Simulation summary

With optB88-vdW//r2SCAN+rVV10, we obtain for the reaction [C6H6N]* + MoO2Cl2 → Cl* + [C6H6N]MoO2Cl at a full inhibitor layer of aniline (bound by aniline + NH2* → C6H6N* + NH3; 3.8 per nm²) on amino-functionalized HfO2(001) (monoclinic phase, μ-NH2 coverage 3.8/nm², μ-OH coverage 3.8/nm²) (cell footprint 1.06 nm²) (remark: not checked against measurements; an unconfirmed saddle; the slab has a lower form) a TS energy relative to separated reactants of 0.50 eV and an energy barrier with respect to the adsorbed state of 1.14 eV.
Calculations on the reaction C8H20NSi* + H2O → SiMe2(nBu)(NMe2) + OH* at a full inhibitor layer of butyl(dimethylamino)dimethylsilane (bound by SiMe2(nBu)(NMe2) → SiC8H20N* + ½ H2; 2.0 per nm²) on clean (110) surface of tungsten (cell footprint 1.48 nm²) with optB88-vdW//r2SCAN+rVV10 (remark: r2SCAN+rVV10 missed its lab check on layers' densities and losses; a higher saddle may lie on the way) yield an energy barrier with respect to the adsorbed state of 0.78 eV and a TS energy relative to separated reactants of 0.57 eV.
With transition-state theory on rev-vdW-DF2//r2SCAN+rVV10, we obtain for MoO2Cl2 adsorbed on a full inhibitor layer of iodoethane (bound by EtI → C2H5* + I*; 2.6 per nm²) on bare Mo(110) (1.54 nm² cell) (remark: not checked against measurements; the inhibitors move aside, over an unknown barrier; with estimated vibrations) an activation energy for molecular desorption from the Arrhenius equation at 400 °C of 2.34 eV, a base-10 logarithm of the rate constant for desorption of the intact molecule in s⁻¹ at 250 °C of -4.4, a base-10 logarithm of the rate constant for desorption of the intact molecule in s⁻¹ at 400 °C of 0.7 and a base-10 logarithm of the rate constant for desorption of the intact molecule in s⁻¹ at 550 °C of 3.9.
Calculations on tris(methylcyclopentadienyl)yttrium adsorbed on a full inhibitor layer of (dimethylamino)trimethylsilane (bound by SiMe3(NMe2) + H* → SiC3H9* + C2H7N; 2.8 per nm²), less one molecule per cell, on a-SiO2 (4.1 OH/nm²) (cell footprint 1.45 nm²) with HSE06-D3(BJ)//r2SCAN+rVV10 (remark: not checked against measurements; one patch of a glass that a learned potential made; the slab has a lower form) yield a molecular adsorption energy (negative if bound) of -1.03 eV.
Calculations on HfCl4 adsorbed on a full inhibitor layer of octylphosphonic acid (bound by OctPO3H2 → PC8H18O3* + ½ H2; 5.4 per nm²), less one molecule per cell, on clean (111) surface of copper (1.48 nm² surface unit cell, gas-phase pressure of 10 Pa) with transition-state theory on rev-vdW-DF2//r2SCAN+rVV10 (remark: not checked against measurements; the reference layer relaxed to a lower form; with estimated vibrations) yield a base-10 logarithm of the equilibrium fractional coverage of the intact adsorbate at 250 °C, without reactions of -10.6.
With optB88-vdW//r2SCAN+rVV10, we obtain for H2 adsorbed on AlN(0001), with NH2 on three in four of the top Al atoms and NH3 on the rest, carrying the product of N-H* + Ru(dmpd)2 → N-Ru(dmpd)* + Hdmpd (cell footprint 1.00 nm²) (remark: not checked against measurements; the polar slab has an unscreened field; the precursor's own reaction is doubtful; the reference surface relaxed to a lower form) a molecular adsorption energy (negative if bound) of -0.11 eV.
With transition-state theory on r2SCAN+rVV10, we obtain for triisobutylaluminium adsorbed on a full inhibitor layer of butanethiol (bound by BuSH → C4H9S* + ½ H2; 5.7 per nm²), less one molecule per cell, on bare Ru(0001) (1.57 nm² cell) (remark: not checked against measurements; with estimated vibrations) an activation energy for molecular desorption from the Arrhenius equation at 250 °C of 0.68 eV, a log10(ν_des / s⁻¹) for desorption of the intact molecule at 250 °C of 19.4, a base-10 logarithm of the rate constant for desorption of the intact molecule in s⁻¹ at 150 °C of 11.4 and a base-10 logarithm of the rate constant for desorption of the intact molecule in s⁻¹ at 250 °C of 12.9.
With r2SCAN+rVV10, we obtain for the reaction MoO2Br* + H2 → MoHOBr(OH)* on TiN(111) with a full O overlayer on the next-layer N sites, a third of it H-terminated, carrying O-MoO2Br* from MoO2Br2 + O-H* → O-MoO2Br* + HBr (cell footprint 0.93 nm²) (remark: other bonds change too; the reference surface relaxed to a lower form) a r(H–O) for the bond formed, product structure of 0.96 Å and a r(Mo–H) for the bond formed, product structure of 1.69 Å.